Computed values

With HSE06+SOC, we obtain for the InGaAs (In content 87.5%)–GaSb heterointerface on InAs(001) an electron barrier from the first layer into the second of 0.903 eV, a hole barrier from the first layer into the second of -0.549 eV, a calculated first layer's gap of 0.256 eV and a calculated second layer's gap of 0.610 eV.